Computed values

## hexagonal VNb₃Ta₂N₆ in #187
HSE06 results
density of states within about 0.4 eV of the Fermi level: 0.170 states/eV per atom